Simulation summary

| compound | system | method | remark | mean optical permittivity |
|---|---|---|---|---|
| Pca21-phase HfO₂ with Si on 6.25% of cation sites, the Si dopants taking adjacent cation planes normal to the polar phase's c axis in succession | σ = 0, Hf₃₀Si₂O₆₄ supercell | HSE06 | not checked against measurements | 4.31 |